Relaxed structures from a DFT study of these cases:
- the reaction CuCl(py)* + pyridine(g) → CuCl(py)2* (py = pyridine) at a top Cu atom (originally bonded to 1 O) on bare Cu2O(111)
- the reaction CuCl(py)2* + H* (on O) → Cu vacancy holding 1 H + CuCl(py)2(g) (py = pyridine) at a top Cu atom (originally bonded to 1 O) on bare Cu2O(111)
- the reaction Cu* + HCl(g) + 2 pyridine(g) → Cu vacancy holding 1 H + CuCl(py)2(g) (py = pyridine) at a top Cu atom (originally bonded to 1 O) on bare Cu2O(111)
- the vacancy left by removing a top Cu atom (originally bonded to 1 O) and putting 1 H in its place on bare Cu2O(111)
- the etch reaction 1/2 Cu2O(s) + HCl(g) + 2 pyridine(g) → CuCl(py)2(g) + 0.5 H2O(g) (py = pyridine) of bulk Cu2O (Pn-3m)
- a top Cu atom (originally bonded to 1 O) carrying 1 Cl and 1 py (the surface has 1 H on its O atoms; py = pyridine) on bare Cu2O(111)
- a top Cu atom (originally bonded to 1 O) carrying 1 Cl and 2 py (the surface has 1 H on its O atoms; py = pyridine) on bare Cu2O(111)

They can include metastable forms and reference structures, such as a clean host or a free molecule. Learned potentials proposed many of the starting structures, and made any amorphous part.

A slab (C10ClCu64H11N2O32), relaxed in r2SCAN+rVV10 with the first 48 atoms held:
120
Lattice="11.9648 0 0 -5.9824 10.3618 0 0 0 27.5" pbc="T T F"
O 3.5 1.739 6
O 9.482 1.739 6
O 0.509 6.92 6
O 6.491 6.92 6
Cu -1.04 2.603 6.627
Cu 4.942 2.603 6.627
Cu -4.031 7.784 6.627
Cu 1.951 7.784 6.627
Cu 3.378 0.077 6.687
Cu 9.361 0.077 6.687
Cu 2.124 2.662 6.716
Cu 8.107 2.662 6.716
Cu 0.387 5.258 6.687
Cu 6.369 5.258 6.687
Cu -0.867 7.843 6.716
Cu 5.116 7.843 6.716
O 0.505 3.472 7.111
O 6.487 3.472 7.111
O -2.486 8.653 7.111
O 3.496 8.653 7.111
Cu -2.011 4.684 7.224
Cu 3.971 4.684 7.224
Cu -5.002 9.865 7.224
Cu 0.98 9.865 7.224
O -0.15 0.395 8.472
O 5.833 0.395 8.472
O -3.141 5.576 8.472
O 2.841 5.576 8.472
Cu 0.05 3.676 8.914
Cu 6.032 3.676 8.914
Cu -2.941 8.857 8.914
Cu 3.041 8.857 8.914
Cu 1.334 1.229 9.211
Cu 4.325 1.218 9.158
Cu 7.316 1.229 9.211
Cu 10.307 1.218 9.158
Cu -1.658 6.41 9.211
Cu 1.334 6.399 9.158
Cu 4.325 6.41 9.211
Cu 7.316 6.399 9.158
Cu 2.772 3.872 9.252
Cu 8.754 3.872 9.252
Cu -0.219 9.053 9.252
Cu 5.763 9.053 9.252
O 2.842 2.11 9.836
O 8.824 2.11 9.836
O -0.149 7.291 9.836
O 5.833 7.291 9.836
O -3.329 9.098 10.735
O -0.156 3.682 10.761
O 5.735 3.779 10.767
O 2.921 9.085 10.76
Cu -0.22 1.815 11.43
Cu -1.634 4.641 11.369
Cu 1.307 4.689 11.41
Cu 7.252 4.657 11.429
Cu -3.235 7.34 11.372
Cu 2.886 7.327 11.44
Cu -4.946 10.012 11.386
Cu 5.779 2.053 11.503
Cu 4.259 4.71 11.469
Cu -1.772 9.874 11.455
Cu 1.377 9.87 11.486
Cu 4.499 10.031 11.485
Cu 2.879 2.028 11.646
Cu 8.801 2.007 11.642
Cu 5.758 7.149 11.635
Cu -0.034 7.37 11.639
O -3.16 5.557 11.954
O 2.771 5.598 12.056
O 5.783 0.292 12.157
Cu -0.177 0.344 13.344
O 5.776 7.089 13.448
O 2.886 2.062 13.463
O 8.775 2.073 13.459
O 0.022 7.396 13.46
Cu -1.6 2.949 13.596
Cu 1.29 2.954 13.551
Cu -0.135 5.566 13.563
Cu -1.667 8.138 13.618
Cu 1.67 8.231 13.596
Cu 7.312 8.038 13.656
Cu 2.68 0.263 13.849
Cu 9.017 0.298 13.795
Cu 4.45 2.902 13.85
Cu -2.978 5.612 13.813
Cu 4.397 8.253 13.753
Cu 7.218 2.93 13.851
Cu 5.874 5.317 13.859
Cu 5.561 0.577 14.036
O -0.151 3.855 14.085
O -3.187 8.863 14.24
O 2.996 9.042 14.554
O 5.827 3.715 14.676
O 0.889 0.557 14.91
H -5.187 10.137 15.468
H 0.933 9.387 15.57
Cl -2.728 5.676 15.941
Cu -0.772 6.892 15.861
C -0.036 9.766 15.882
H 6.609 1.458 16.048
C 5.767 0.776 16.123
N -0.981 8.834 16.207
H 1.942 7.772 16.345
N 0.877 5.991 16.43
C 3.271 6.099 16.431
C 2.026 6.696 16.405
H 4.16 6.716 16.375
H 0.018 4.12 16.547
H 4.322 4.236 16.467
C 0.958 4.654 16.539
C 3.351 4.715 16.499
H 2.165 2.901 16.604
C 2.171 3.984 16.57
C 4.561 1.195 16.72
C -2.124 9.268 16.745
C 3.603 0.252 17.018
H 4.417 2.24 16.955
H -2.859 8.503 16.964
H 2.658 0.529 17.466

A slab (C10ClCu64H11N2O32), relaxed in r2SCAN+rVV10 with the first 48 atoms held:
120
Lattice="11.9648 0 0 -5.9824 10.3618 0 0 0 27.5" pbc="T T F"
O 3.5 1.739 6
O 9.482 1.739 6
O 0.509 6.92 6
O 6.491 6.92 6
Cu -1.04 2.603 6.627
Cu 4.942 2.603 6.627
Cu -4.031 7.784 6.627
Cu 1.951 7.784 6.627
Cu 3.378 0.077 6.687
Cu 9.361 0.077 6.687
Cu 2.124 2.662 6.716
Cu 8.107 2.662 6.716
Cu 0.387 5.258 6.687
Cu 6.369 5.258 6.687
Cu -0.867 7.843 6.716
Cu 5.116 7.843 6.716
O 0.505 3.472 7.111
O 6.487 3.472 7.111
O -2.486 8.653 7.111
O 3.496 8.653 7.111
Cu -2.011 4.684 7.224
Cu 3.971 4.684 7.224
Cu -5.002 9.865 7.224
Cu 0.98 9.865 7.224
O -0.15 0.395 8.472
O 5.833 0.395 8.472
O -3.141 5.576 8.472
O 2.841 5.576 8.472
Cu 0.05 3.676 8.914
Cu 6.032 3.676 8.914
Cu -2.941 8.857 8.914
Cu 3.041 8.857 8.914
Cu 1.334 1.229 9.211
Cu 4.325 1.218 9.158
Cu 7.316 1.229 9.211
Cu 10.307 1.218 9.158
Cu -1.658 6.41 9.211
Cu 1.334 6.399 9.158
Cu 4.325 6.41 9.211
Cu 7.316 6.399 9.158
Cu 2.772 3.872 9.252
Cu 8.754 3.872 9.252
Cu -0.219 9.053 9.252
Cu 5.763 9.053 9.252
O 2.842 2.11 9.836
O 8.824 2.11 9.836
O -0.149 7.291 9.836
O 5.833 7.291 9.836
O -3.34 9.086 10.74
O -0.153 3.694 10.762
O 5.732 3.764 10.765
O 2.918 9.088 10.759
Cu -0.214 1.828 11.422
Cu -1.636 4.646 11.376
Cu 1.317 4.678 11.427
Cu 7.24 4.651 11.436
Cu -3.239 7.325 11.37
Cu 2.881 7.329 11.444
Cu -4.943 10.033 11.378
Cu 5.763 2.033 11.491
Cu 4.263 4.712 11.464
Cu -1.789 9.856 11.47
Cu 1.362 9.865 11.463
Cu 4.492 10.052 11.459
Cu 2.834 1.969 11.643
Cu 8.835 2.052 11.644
Cu 5.722 7.104 11.632
Cu -0.042 7.386 11.641
O -3.172 5.546 11.965
O 2.776 5.597 12.057
O 5.768 0.275 12.157
Cu -0.205 0.36 13.33
O 5.707 7.035 13.446
O 2.85 1.971 13.463
O 8.808 2.128 13.463
Cu 1.294 2.942 13.54
O 0.011 7.429 13.462
Cu -1.56 2.995 13.608
Cu -0.118 5.593 13.569
Cu -1.709 8.113 13.614
Cu 1.644 8.285 13.604
Cu 7.276 7.916 13.677
Cu 4.37 8.255 13.73
Cu 2.588 0.172 13.841
Cu 9.016 0.346 13.793
Cu 4.422 2.82 13.82
Cu 7.208 2.917 13.831
Cu 5.779 5.255 13.818
Cu -2.892 5.63 13.81
Cu 5.758 0.586 14.038
O -0.103 3.888 14.114
O -3.247 8.783 14.263
O 2.995 9.084 14.536
O 5.787 3.657 14.645
O 0.888 0.5 14.902
H -5.232 10.079 15.451
H 1.021 9.38 15.636
Cl -2.647 5.687 15.942
Cu -0.708 6.93 15.926
C 0.049 9.78 15.902
C 5.872 0.797 16.119
H 6.732 1.458 16.084
N -0.928 8.871 16.2
H 4.223 6.773 16.426
H 1.999 7.817 16.434
H 4.397 4.291 16.451
C 3.425 4.766 16.504
N 0.944 6.03 16.484
C 3.338 6.151 16.472
C 2.089 6.74 16.468
H 2.251 2.944 16.574
C 2.249 4.027 16.565
H 0.095 4.153 16.564
C 1.033 4.692 16.56
C 4.646 1.249 16.652
C -2.078 9.332 16.699
C 3.663 0.326 16.935
H 4.513 2.3 16.861
H -2.832 8.584 16.909
H 2.706 0.627 17.343

A slab (C10ClCu64H11N2O32), relaxed in r2SCAN+rVV10 with the first 48 atoms held:
120
Lattice="11.9648 0 0 -5.9824 10.3618 0 0 0 27.5" pbc="T T F"
O 3.5 1.739 6
O 9.482 1.739 6
O 0.509 6.92 6
O 6.491 6.92 6
Cu -1.04 2.603 6.627
Cu 4.942 2.603 6.627
Cu -4.031 7.784 6.627
Cu 1.951 7.784 6.627
Cu 3.378 0.077 6.687
Cu 9.361 0.077 6.687
Cu 2.124 2.662 6.716
Cu 8.107 2.662 6.716
Cu 0.387 5.258 6.687
Cu 6.369 5.258 6.687
Cu -0.867 7.843 6.716
Cu 5.116 7.843 6.716
O 0.505 3.472 7.111
O 6.487 3.472 7.111
O -2.486 8.653 7.111
O 3.496 8.653 7.111
Cu -2.011 4.684 7.224
Cu 3.971 4.684 7.224
Cu -5.002 9.865 7.224
Cu 0.98 9.865 7.224
O -0.15 0.395 8.472
O 5.833 0.395 8.472
O -3.141 5.576 8.472
O 2.841 5.576 8.472
Cu 0.05 3.676 8.914
Cu 6.032 3.676 8.914
Cu -2.941 8.857 8.914
Cu 3.041 8.857 8.914
Cu 1.334 1.229 9.211
Cu 4.325 1.218 9.158
Cu 7.316 1.229 9.211
Cu 10.307 1.218 9.158
Cu -1.658 6.41 9.211
Cu 1.334 6.399 9.158
Cu 4.325 6.41 9.211
Cu 7.316 6.399 9.158
Cu 2.772 3.872 9.252
Cu 8.754 3.872 9.252
Cu -0.219 9.053 9.252
Cu 5.763 9.053 9.252
O 2.842 2.11 9.836
O 8.824 2.11 9.836
O -0.149 7.291 9.836
O 5.833 7.291 9.836
O 5.691 3.867 10.748
O -3.377 9.133 10.722
O -0.231 3.685 10.752
O 3.001 8.994 10.765
Cu -1.742 9.857 11.249
Cu 5.814 2.106 11.348
Cu -1.697 4.658 11.348
Cu -0.273 1.827 11.435
Cu 1.236 4.675 11.397
Cu 4.182 4.732 11.444
Cu 7.216 4.721 11.402
Cu -3.255 7.393 11.373
Cu 1.459 9.799 11.429
Cu -4.966 10.06 11.407
Cu 2.826 7.265 11.464
Cu 4.52 9.997 11.509
Cu 8.649 1.913 11.631
Cu 5.947 7.292 11.647
Cu -0.117 7.453 11.649
Cu 2.647 2.092 11.664
O 5.844 0.298 11.83
O -3.195 5.609 11.929
O 2.687 5.556 12.096
Cu -0.221 0.388 13.373
Cu 4.83 0.689 13.391
O 8.499 1.865 13.449
O 2.499 2.311 13.485
O 6.141 7.212 13.459
O -0.177 7.572 13.474
Cu 9.996 2.914 13.575
Cu 0.863 3.119 13.583
Cu -0.445 5.751 13.572
Cu 8.941 0.108 13.743
Cu 4.585 8.143 13.738
Cu 1.53 8.217 13.673
Cu 6.935 2.772 13.779
Cu 4.149 3.019 13.83
Cu 5.949 5.413 13.776
Cu -3.134 5.728 13.785
Cu -4.376 8.258 13.866
Cu -1.662 8.576 13.877
O -0.631 4.016 14.074
Cu 2.595 0.585 14.158
O 3.07 8.8 14.411
O 5.625 3.791 14.489
O -3.108 9.242 14.697
O 0.674 0.67 15.032
H -5.311 10.22 15.557
Cl -2.909 5.808 15.894
Cu -1.377 3.758 16.019
H 3.987 5.78 16.243
H 2.052 7.366 16.264
H 7.673 3.671 16.416
C 2.973 5.42 16.372
C 1.898 6.301 16.387
N 9.306 2.411 16.54
H 3.523 3.338 16.5
C 2.717 4.062 16.505
C 0.614 5.794 16.519
H -0.256 6.443 16.52
C 7.98 2.646 16.585
C 1.404 3.63 16.62
N 0.358 4.478 16.625
H 10.797 0.987 16.656
C 9.729 1.146 16.743
H 1.165 2.573 16.677
C 7.053 1.644 16.828
H 5.999 1.893 16.825
C 8.861 0.1 17.002
C 7.494 0.347 17.044
H 3.279 9.466 17.133
H 0.806 9.906 17.225

A slab (C10ClCu64H11N2O32, net moment 2 μB), relaxed in r2SCAN+rVV10 with the first 48 atoms held:
120
Lattice="11.9648 0 0 -5.9824 10.3618 0 0 0 27.5" pbc="T T F"
O 3.5 1.739 6
O 9.482 1.739 6
O 0.509 6.92 6
O 6.491 6.92 6
Cu -1.04 2.603 6.627
Cu 4.942 2.603 6.627
Cu -4.031 7.784 6.627
Cu 1.951 7.784 6.627
Cu 3.378 0.077 6.687
Cu 9.361 0.077 6.687
Cu 2.124 2.662 6.716
Cu 8.107 2.662 6.716
Cu 0.387 5.258 6.687
Cu 6.369 5.258 6.687
Cu -0.867 7.843 6.716
Cu 5.116 7.843 6.716
O 0.505 3.472 7.111
O 6.487 3.472 7.111
O -2.486 8.653 7.111
O 3.496 8.653 7.111
Cu -2.011 4.684 7.224
Cu 3.971 4.684 7.224
Cu -5.002 9.865 7.224
Cu 0.98 9.865 7.224
O -0.15 0.395 8.472
O 5.833 0.395 8.472
O -3.141 5.576 8.472
O 2.841 5.576 8.472
Cu 0.05 3.676 8.914
Cu 6.032 3.676 8.914
Cu -2.941 8.857 8.914
Cu 3.041 8.857 8.914
Cu 1.334 1.229 9.211
Cu 4.325 1.218 9.158
Cu 7.316 1.229 9.211
Cu 10.307 1.218 9.158
Cu -1.658 6.41 9.211
Cu 1.334 6.399 9.158
Cu 4.325 6.41 9.211
Cu 7.316 6.399 9.158
Cu 2.772 3.872 9.252
Cu 8.754 3.872 9.252
Cu -0.219 9.053 9.252
Cu 5.763 9.053 9.252
O 2.842 2.11 9.836
O 8.824 2.11 9.836
O -0.149 7.291 9.836
O 5.833 7.291 9.836
O 5.694 3.865 10.75
O -3.362 9.133 10.729
O -0.218 3.693 10.755
O 2.995 8.999 10.766
Cu -1.725 9.864 11.242
Cu -1.689 4.659 11.348
Cu -0.259 1.834 11.419
Cu 5.803 2.109 11.363
Cu 1.249 4.682 11.404
Cu 7.22 4.721 11.401
Cu -3.254 7.389 11.374
Cu 1.456 9.813 11.422
Cu -4.963 10.06 11.393
Cu 4.181 4.72 11.458
Cu 2.837 7.263 11.46
Cu 4.518 10.007 11.487
Cu 8.703 1.94 11.636
Cu 5.941 7.266 11.649
Cu -0.092 7.5 11.644
Cu 2.657 2.053 11.662
O 5.851 0.313 11.865
O -3.188 5.606 11.933
O 2.697 5.557 12.115
Cu 11.727 0.386 13.358
Cu 4.797 0.589 13.419
O 8.595 1.922 13.455
O 2.543 2.225 13.493
Cu -0.347 5.785 13.533
O 6.11 7.172 13.464
O -0.128 7.616 13.471
Cu 10.101 2.959 13.559
Cu 0.936 3.1 13.56
Cu 1.563 8.283 13.716
Cu 9.002 0.159 13.756
Cu 7.029 2.82 13.776
Cu 4.187 2.96 13.805
Cu 5.92 5.37 13.763
Cu -3.064 5.752 13.784
Cu 4.595 8.169 13.751
Cu -4.377 8.169 13.885
Cu -1.656 8.516 13.941
O -0.519 4.056 14.071
Cu 2.584 0.507 14.196
O 5.651 3.738 14.484
O 3.105 8.863 14.451
O -3.125 9.161 14.735
O 0.698 0.623 15.011
H -5.337 10.171 15.531
Cu -1.277 3.758 15.93
Cl -2.79 5.784 15.894
H 4.11 5.725 16.25
H 2.18 7.321 16.262
H 7.793 3.635 16.419
C 3.093 5.371 16.377
C 2.023 6.256 16.387
H 3.636 3.288 16.51
C 2.832 4.014 16.513
C 0.736 5.753 16.514
H -0.131 6.406 16.507
N 9.454 2.418 16.587
C 8.124 2.624 16.624
C 1.517 3.587 16.623
N 0.475 4.439 16.622
H 1.274 2.531 16.68
H 10.98 1.039 16.757
C 9.908 1.173 16.834
C 7.221 1.608 16.897
H 6.162 1.832 16.886
C 9.067 0.114 17.122
C 7.695 0.329 17.151
H 3.506 9.494 17.284
H 1.028 9.876 17.353

A slab (C10ClCu64H11N2O32), relaxed in r2SCAN+rVV10 with the first 48 atoms held:
120
Lattice="11.9648 0 0 -5.9824 10.3618 0 0 0 27.5" pbc="T T F"
O 3.5 1.739 6
O 9.482 1.739 6
O 0.509 6.92 6
O 6.491 6.92 6
Cu -1.04 2.603 6.627
Cu 4.942 2.603 6.627
Cu -4.031 7.784 6.627
Cu 1.951 7.784 6.627
Cu 3.378 0.077 6.687
Cu 9.361 0.077 6.687
Cu 2.124 2.662 6.716
Cu 8.107 2.662 6.716
Cu 0.387 5.258 6.687
Cu 6.369 5.258 6.687
Cu -0.867 7.843 6.716
Cu 5.116 7.843 6.716
O 0.505 3.472 7.111
O 6.487 3.472 7.111
O -2.486 8.653 7.111
O 3.496 8.653 7.111
Cu -2.011 4.684 7.224
Cu 3.971 4.684 7.224
Cu -5.002 9.865 7.224
Cu 0.98 9.865 7.224
O -0.15 0.395 8.472
O 5.833 0.395 8.472
O -3.141 5.576 8.472
O 2.841 5.576 8.472
Cu 0.05 3.676 8.914
Cu 6.032 3.676 8.914
Cu -2.941 8.857 8.914
Cu 3.041 8.857 8.914
Cu 1.334 1.229 9.211
Cu 4.325 1.218 9.158
Cu 7.316 1.229 9.211
Cu 10.307 1.218 9.158
Cu -1.658 6.41 9.211
Cu 1.334 6.399 9.158
Cu 4.325 6.41 9.211
Cu 7.316 6.399 9.158
Cu 2.772 3.872 9.252
Cu 8.754 3.872 9.252
Cu -0.219 9.053 9.252
Cu 5.763 9.053 9.252
O 2.842 2.11 9.836
O 8.824 2.11 9.836
O -0.149 7.291 9.836
O 5.833 7.291 9.836
O -3.369 9.071 10.709
O -0.213 3.674 10.757
O 5.664 3.791 10.752
O 2.911 9.062 10.775
Cu -3.278 7.308 11.336
Cu 4.51 10.058 11.347
Cu -1.681 4.623 11.406
Cu 1.253 4.626 11.447
Cu 7.189 4.649 11.396
Cu -1.794 9.839 11.384
Cu 1.339 9.833 11.449
Cu -4.945 10.037 11.409
Cu -0.206 1.835 11.453
Cu 5.713 2.047 11.453
Cu 4.165 4.685 11.463
Cu 2.825 7.311 11.474
Cu 8.744 1.996 11.639
Cu -0.109 7.175 11.648
Cu 5.603 7.309 11.637
Cu 2.703 2.084 11.651
O 8.736 5.527 11.942
O 5.74 0.275 12.086
O 2.688 5.583 12.081
Cu 11.727 0.4 13.321
O 8.546 2.046 13.447
Cu 2.601 0.192 13.519
O 2.694 2.023 13.483
O -0.09 7.14 13.473
O 5.499 7.272 13.454
Cu -1.722 8.019 13.521
Cu 1.537 8.074 13.522
Cu -0.326 5.312 13.636
Cu 7.143 8.076 13.591
Cu 1.033 2.761 13.709
Cu 10.193 2.799 13.724
Cu 4.272 2.936 13.713
Cu 7.018 2.995 13.779
Cu 5.604 5.484 13.783
Cu -3.185 5.648 13.802
Cu 8.463 0.293 13.913
Cu 5.703 0.604 13.967
Cu 4.097 8.357 14.01
O -3.257 8.833 13.992
O -0.359 3.661 14.386
O 5.613 3.844 14.514
O 2.55 9.041 14.695
O 5.354 9.721 14.859
H 4.835 10.197 15.52
H 1.875 6.913 15.782
H 0.759 9.297 15.817
Cl -3.14 5.853 15.928
Cu -1.078 7.042 15.899
C -0.206 9.777 15.944
C 5.684 0.814 16.031
H 6.586 1.416 16.082
N -1.272 8.957 16.167
C 4.424 1.386 16.311
C 1.604 6 16.304
H 4.337 2.463 16.37
C -2.455 9.523 16.44
C 3.344 0.545 16.503
N 0.287 5.778 16.484
H 3.622 5.345 16.564
H -3.281 8.842 16.599
H 2.354 0.937 16.701
C 2.578 5.125 16.755
C -0.084 4.653 17.119
H -1.152 4.489 17.198
C 2.185 3.99 17.452
C 0.831 3.751 17.63
H 2.921 3.306 17.857
H 0.475 2.871 18.151

A slab (C10ClCu64H11N2O32, net moment 2 μB), relaxed in r2SCAN+rVV10 with the first 48 atoms held:
120
Lattice="11.9648 0 0 -5.9824 10.3618 0 0 0 27.5" pbc="T T F"
O 3.5 1.739 6
O 9.482 1.739 6
O 0.509 6.92 6
O 6.491 6.92 6
Cu -1.04 2.603 6.627
Cu 4.942 2.603 6.627
Cu -4.031 7.784 6.627
Cu 1.951 7.784 6.627
Cu 3.378 0.077 6.687
Cu 9.361 0.077 6.687
Cu 2.124 2.662 6.716
Cu 8.107 2.662 6.716
Cu 0.387 5.258 6.687
Cu 6.369 5.258 6.687
Cu -0.867 7.843 6.716
Cu 5.116 7.843 6.716
O 0.505 3.472 7.111
O 6.487 3.472 7.111
O -2.486 8.653 7.111
O 3.496 8.653 7.111
Cu -2.011 4.684 7.224
Cu 3.971 4.684 7.224
Cu -5.002 9.865 7.224
Cu 0.98 9.865 7.224
O -0.15 0.395 8.472
O 5.833 0.395 8.472
O -3.141 5.576 8.472
O 2.841 5.576 8.472
Cu 0.05 3.676 8.914
Cu 6.032 3.676 8.914
Cu -2.941 8.857 8.914
Cu 3.041 8.857 8.914
Cu 1.334 1.229 9.211
Cu 4.325 1.218 9.158
Cu 7.316 1.229 9.211
Cu 10.307 1.218 9.158
Cu -1.658 6.41 9.211
Cu 1.334 6.399 9.158
Cu 4.325 6.41 9.211
Cu 7.316 6.399 9.158
Cu 2.772 3.872 9.252
Cu 8.754 3.872 9.252
Cu -0.219 9.053 9.252
Cu 5.763 9.053 9.252
O 2.842 2.11 9.836
O 8.824 2.11 9.836
O -0.149 7.291 9.836
O 5.833 7.291 9.836
O -3.366 9.08 10.71
O -0.185 3.689 10.762
O 5.673 3.793 10.755
O 2.91 9.066 10.778
Cu -3.261 7.315 11.331
Cu -1.667 4.623 11.397
Cu 1.284 4.66 11.433
Cu 7.193 4.66 11.404
Cu -1.785 9.85 11.374
Cu -4.947 10.053 11.397
Cu 4.509 10.058 11.355
Cu -0.2 1.85 11.454
Cu 5.712 2.053 11.465
Cu 4.195 4.722 11.461
Cu 2.826 7.316 11.465
Cu 1.343 9.84 11.463
Cu 8.736 2.037 11.638
Cu -0.036 7.175 11.645
Cu 5.608 7.263 11.639
Cu 2.732 2.104 11.65
O 8.749 5.533 11.935
O 5.743 0.28 12.097
O 2.72 5.601 12.112
Cu -0.237 0.409 13.315
O 8.555 2.092 13.445
Cu 2.655 0.212 13.515
O 2.715 2.039 13.479
O -0.048 7.134 13.469
O 5.567 7.27 13.458
Cu -1.687 7.983 13.504
Cu 1.524 8.127 13.579
Cu 7.218 8.054 13.558
Cu 1.06 2.766 13.745
Cu -0.296 5.312 13.683
Cu 10.201 2.831 13.753
Cu 4.282 2.952 13.754
Cu 7.023 3.022 13.803
Cu 5.653 5.486 13.812
Cu -3.139 5.68 13.791
Cu 8.534 0.326 13.878
Cu 5.733 0.637 13.974
Cu 4.208 8.41 14.021
O -3.2 8.846 13.95
O -0.334 3.657 14.417
O 5.622 3.856 14.559
O 2.638 9.072 14.662
O 5.459 9.733 14.89
H 4.943 10.211 15.55
H 1.949 6.8 15.72
H 0.825 9.339 15.822
Cl -3.077 5.904 15.918
Cu -0.982 7.073 15.948
C -0.144 9.812 15.942
C 5.735 0.848 16.035
H 6.633 1.457 16.086
N -1.205 8.983 16.162
C 4.472 1.409 16.323
C 1.657 5.922 16.288
H 4.38 2.485 16.396
C -2.392 9.54 16.436
C 3.397 0.559 16.51
H 3.65 5.179 16.495
N 0.339 5.775 16.528
H -3.214 8.852 16.585
H 2.404 0.941 16.71
C 2.605 5.019 16.736
C -0.061 4.694 17.219
H -1.131 4.586 17.345
C 2.186 3.93 17.49
C 0.829 3.765 17.727
H 2.903 3.224 17.892
H 0.453 2.923 18.293

A slab (C10ClCu64H11N2O32), relaxed in r2SCAN+rVV10 with the first 48 atoms held:
120
Lattice="11.9648 0 0 -5.9824 10.3618 0 0 0 27.5" pbc="T T F"
O 3.5 1.739 6
O 9.482 1.739 6
O 0.509 6.92 6
O 6.491 6.92 6
Cu -1.04 2.603 6.627
Cu 4.942 2.603 6.627
Cu -4.031 7.784 6.627
Cu 1.951 7.784 6.627
Cu 3.378 0.077 6.687
Cu 9.361 0.077 6.687
Cu 2.124 2.662 6.716
Cu 8.107 2.662 6.716
Cu 0.387 5.258 6.687
Cu 6.369 5.258 6.687
Cu -0.867 7.843 6.716
Cu 5.116 7.843 6.716
O 0.505 3.472 7.111
O 6.487 3.472 7.111
O -2.486 8.653 7.111
O 3.496 8.653 7.111
Cu -2.011 4.684 7.224
Cu 3.971 4.684 7.224
Cu -5.002 9.865 7.224
Cu 0.98 9.865 7.224
O -0.15 0.395 8.472
O 5.833 0.395 8.472
O -3.141 5.576 8.472
O 2.841 5.576 8.472
Cu 0.05 3.676 8.914
Cu 6.032 3.676 8.914
Cu -2.941 8.857 8.914
Cu 3.041 8.857 8.914
Cu 1.334 1.229 9.211
Cu 4.325 1.218 9.158
Cu 7.316 1.229 9.211
Cu 10.307 1.218 9.158
Cu -1.658 6.41 9.211
Cu 1.334 6.399 9.158
Cu 4.325 6.41 9.211
Cu 7.316 6.399 9.158
Cu 2.772 3.872 9.252
Cu 8.754 3.872 9.252
Cu -0.219 9.053 9.252
Cu 5.763 9.053 9.252
O 2.842 2.11 9.836
O 8.824 2.11 9.836
O -0.149 7.291 9.836
O 5.833 7.291 9.836
O 5.69 3.86 10.75
O -3.388 9.071 10.728
O -0.102 3.622 10.762
O 2.888 9.068 10.754
Cu -3.189 7.294 11.253
Cu 5.723 2.119 11.42
Cu -1.561 4.573 11.415
Cu 1.316 4.648 11.438
Cu 7.265 4.658 11.353
Cu 4.196 4.755 11.442
Cu 2.767 7.309 11.408
Cu -1.816 9.847 11.367
Cu 1.331 9.882 11.354
Cu -4.981 10.014 11.398
Cu 4.474 10.044 11.43
Cu -0.2 1.805 11.498
Cu 2.882 1.921 11.642
Cu 8.871 2.225 11.643
Cu -0.328 7.094 11.638
Cu 5.763 7.413 11.666
O -3.109 5.503 11.849
O 5.735 0.326 11.944
O 2.724 5.612 12.1
Cu 11.729 0.367 13.367
Cu 8.084 6.24 13.417
O 3.03 1.775 13.455
O 8.831 2.331 13.462
O -0.443 7.04 13.463
O 5.534 7.397 13.491
Cu 8.699 0.509 13.587
Cu 1.031 8.143 13.562
Cu 3.988 8.363 13.602
Cu 1.428 2.628 13.726
Cu -1.4 2.859 13.748
Cu -0.173 5.241 13.678
Cu 5.662 0.126 13.795
Cu 4.482 2.856 13.759
Cu 7.254 3.212 13.775
Cu 5.707 5.603 13.804
Cu 2.908 0.008 13.914
Cu -2.005 7.869 13.955
O 2.439 9.162 14.088
Cu 7.053 8.185 14.212
O 0.1 3.613 14.398
O 5.749 3.933 14.453
O -3.302 8.795 14.774
O 5.999 9.809 15.016
H -5.283 10.243 15.544
Cl -0.249 10.211 15.903
Cu 2.253 9.954 16.002
H 3.427 4.346 16.218
H 1.046 5.132 16.185
C 1.861 5.828 16.345
H 6.843 2.137 16.448
C 3.181 5.393 16.36
C 4.186 6.333 16.542
C 1.599 7.182 16.494
H 0.585 7.568 16.471
H 10.742 0.803 16.648
N 8.757 1.368 16.553
C 7.884 2.391 16.608
H 5.229 6.042 16.559
C 10.064 1.643 16.744
C 3.844 7.671 16.676
N 2.568 8.1 16.651
C 8.281 3.698 16.847
H 4.607 8.435 16.774
H 7.531 4.478 16.852
C -1.436 2.921 16.996
C 9.625 3.975 17.047
H -0.373 3.081 17.112
H -2.004 4.991 17.22
